Simulation summary

Within PBEsol ΔSCF on r2SCAN+rVV10 geometries, a Hf atom (in ClHHfO; bonded to O and Cl, and to 3 O of the surface) of the adsorbed product of the step (O)2HfCl2* + H2O → (O)2HfCl(OH)* + HCl (earlier: HfCl4 binds at O-H and loses Cl as HCl, then the grafted group loses Cl as HCl to another O-H) on amorphous SiO2 with a surface OH density of 4.1 nm⁻² (adsorbed at a surface density of 0.69 × 10¹⁴ per cm²) (remark: not checked against measurements; one small patch, and a learned potential made the glass; the surface is metastable, as it has a lower form; the product may have lower forms; less sure for a transition metal in a compound) is found to have a Hf 4f7/2 binding energy shift relative to Hf bonded to 4 Cl in gas-phase HfCl4 of -1.19 eV.

Within HSE06 ΔSCF on r2SCAN+rVV10 geometries, a surface Hf atom (bonded to 6 O, and to N of the adsorbate; 1.8 Å below the adsorbate-free surface's top heavy atom) beside intact adsorbed NH3 on hydroxylated monoclinic HfO2(-111), with 2.3 terminal OH and 2.3 bridging OH per nm² (coverage 0.76 per nm²) (remark: its lab check passed, but had no case like this; less sure for a transition metal in a compound) is found to have a ΔEB(Hf 4f7/2) relative to the substrate line of 0.13 eV.

Within HSE06 ΔSCF on r2SCAN+rVV10 geometries, a Hf atom (bonded to 4 Cl, and to 2 O of the surface) of intact adsorbed HfCl4 on bare m-ZrO2(-111) surface (adsorbed at a surface density of 0.75 × 10¹⁴ per cm²) (remark: not checked against measurements; partly dissociated, with a bond stretched by over 18%; less sure for a transition metal in a compound) is found to have a Hf 4f7/2 binding energy shift relative to Hf bonded to 4 Cl in gas-phase HfCl4 of -2.13 eV.

Within PBEsol ΔSCF on r2SCAN+rVV10 geometries, a Hf atom (in Cl3Hf; bonded to 3 Cl, and to 2 O of the surface) of reacted HfCl4 (split into Cl3Hf (on Al and O) and Cl (on Al)) on bare non-crystalline Al2O3 (adsorbed at a surface density of 0.90 × 10¹⁴ per cm²) (remark: not checked against measurements; one small patch, and a learned potential made the glass; other products may be lower; less sure for a transition metal in a compound) is found to have a Hf 4f7/2 binding energy shift relative to Hf bonded to 4 Cl in gas-phase HfCl4 of -0.80 eV.

A Hf atom (in C9H24HfN3; bonded to 3 N, and to O of the surface) of the adsorbed product of the step O-H* + Hf(NEtMe)4 → O-Hf(NEtMe)3* + HNEtMe on (OH + H)/Ge(100)-(2×1) (one pair per dimer, all OH on one side of the row) (adsorbed at a surface density of 0.78 × 10¹⁴ per cm²) was studied in r2SCAN ΔSCF on r2SCAN+rVV10 geometries (remark: not checked against measurements; the product may have lower forms; less sure for a transition metal in a compound), where its hafnium 4f7/2 photoemission binding-energy shift ΔEb, referenced to Hf bound to 4 N in tetrakis(ethylmethylamino)hafnium gas equals -0.18 eV, its initial-state part of the Hf 4f7/2 shift (relative to Hf bonded to 4 N in gaseous Hf(NEtMe)4) equals 0.84 eV and its final-state (screening) part of the Hf 4f7/2 shift (relative to Hf bonded to 4 N in gaseous Hf(NEtMe)4) equals -1.02 eV.

A Hf atom (bonded to 4 Br, and to 4 Ru of the surface) of intact adsorbed HfBr4 on pristine ruthenium (0001) substrate (adsorbed at a surface density of 0.99 × 10¹⁴ per cm²) was studied in PBEsol ΔSCF on r2SCAN+rVV10 geometries (remark: not checked against measurements; less sure for a transition metal in a compound), where its ΔEB(Hf 4f7/2) relative to Hf bound to 4 Br in HfBr4(g), with the adsorbate-free work function φ added to the Fermi-referenced EB equals -3.19 eV.

Within r2SCAN ΔSCF on r2SCAN+rVV10 geometries, a Hf atom (bonded to 4 F, and to 2 N of the surface) of intact adsorbed HfF4 on a-Si3N4 with 4.3 NH2/nm² and 4.3 NH/nm² (adsorbed at a surface density of 0.86 × 10¹⁴ per cm²) (remark: not checked against measurements; one small patch, and a learned potential made the glass; the surface is metastable, as it has a lower form; less sure for a transition metal in a compound) is found to have a Hf 4f7/2 binding energy shift relative to Hf bonded to 4 F in gas-phase HfF4 of -4.00 eV, a Hf 4f7/2 binding-energy shift excluding final-state relaxation, relative to Hf coordinated to 4 F in gaseous HfF4 of -2.29 eV and a screening term in ΔEB(Hf 4f7/2) relative to Hf bound to 4 F in HfF4(g) of -1.71 eV.

A Hf atom (bonded to 4 O) of gaseous tetrakis(tert-butoxo)hafnium (Hf(OtBu)4) (isolated molecule) was studied in RPBE ΔSCF on r2SCAN+rVV10 geometries (remark: its lab check passed, but lacked some of these elements; less sure for a transition metal in a compound), where its Hf 4f7/2 binding energy shift relative to Hf bonded to 4 Cl in gas-phase HfCl4 equals -3.13 eV.